Computed values

At the DFT (PBEsol) level, orthorhombic TaWCr₂P₄ (tantalum tungsten chromium phosphide) in Amm2, no. 38 shows a N(E) within ~0.2 eV of EF of 0.441 states/eV per atom.

According to LDA (VWN), cubic intermetallic MnRhIn₂ in Fm-3m, no. 225 (at 3 GPa) has a N(E) within ~0.2 eV of EF of 0.909 states/eV per atom, an average band velocity magnitude at EF of 3.315 10⁵ m/s, a DOS spin polarization near EF of -47.12 % and a maximum local spin moment of 3.383 μ_B.

According to DFT (LDA), Ga3NAs2 in P3m1 has a N(E) within ~0.2 eV of EF of 0.097 states/eV per atom, a G_VRH of 41.77 GPa, a Young's modulus E in the Hill approximation of 108.2 GPa, a C11 of 138.0 GPa, a C12 of 65.47 GPa and a C13 of 49.78 GPa.

According to DFT (r2SCAN), AuCu3-type Ga₃Lu has a N(E) within ~0.2 eV of EF of 0.359 states/eV per atom and an average band velocity magnitude at EF of 8.247 10⁵ m/s.

According to DFT (PBE), Fe2Pd in P-6m2 has a N(E) within ~0.2 eV of EF of 1.059 states/eV per atom, a DOS spin polarization near EF of -71.99 % and a maximum local spin moment of 2.916 μ_B.

At the DFT (LDA) level, monoclinic intermetallic PdAg₃Au₂Sn₂ in Pm, no. 6 (+0.5% equibiaxial strain in (010)) shows a N(E) within ~0.2 eV of EF of 0.300 states/eV per atom.

At the revTPSS level, trigonal intermetallic Ir₂CoAl in P3m1, no. 156 shows a N(E) within ~0.2 eV of EF of 1.077 states/eV per atom, an average band velocity magnitude at EF of 2.744 10⁵ m/s, a DOS spin polarization near EF of -12.30 % and a maximum local spin moment of 1.209 μ_B.

According to DFT (PBEsol), cubic intermetallic TiTa in Pm-3m, no. 221 has a N(E) within ~0.2 eV of EF of 1.960 states/eV per atom, an average band velocity magnitude at EF of 3.833 10⁵ m/s and an energy difference ΔE with respect to the P-3m1 phase of -52.74 meV per atom.

At the DFT (PBE) level, hexagonal AlBe₃Bi₂P in P-6m2, no. 187 shows a N(E) within ~0.2 eV of EF of 0.242 states/eV per atom.

At the DFT (PBE) level, YPd2B2C in I4/mmm shows a N(E) within ~0.2 eV of EF of 0.465 states/eV per atom.

According to DFT (PBE), TaNiGeSi in Pmn21 has a N(E) within ~0.2 eV of EF of 0.671 states/eV per atom.

According to DFT (PBEsol), orthorhombic Ti₂VMoN₂ (titanium vanadium molybdenum nitride) in Imm2, no. 44 (-1% [010] uniaxial strain) has a N(E) within ~0.2 eV of EF of 0.774 states/eV per atom, a strain energy of 1.546 meV per atom and a uniaxial stress σ (positive in tension) of -3.857 GPa.

At the DFT (PBE) level, TiNi3GeSi3 in Pm shows a N(E) within ~0.2 eV of EF of 0.627 states/eV per atom.

At the DFT (PBE) level, a 2D slab of SbTe₄V shows a N(E) within ~0.2 eV of EF of 0.504 states/eV per atom, a DOS spin polarization near EF of 30.45 % and a maximum local spin moment of 1.325 μ_B.

According to DFT (PBEsol), tetragonal CaOsO₃ (calcium osmium oxide) in I4/mcm, no. 140 has a N(E) within ~0.2 eV of EF of 0.553 states/eV per atom.

At the DFT (r2SCAN) level, SnReSe4 in P2/m shows a N(E) within ~0.2 eV of EF of 0.413 states/eV per atom, a DOS spin polarization near EF of 18.23 % and a maximum local spin moment of 1.473 μ_B.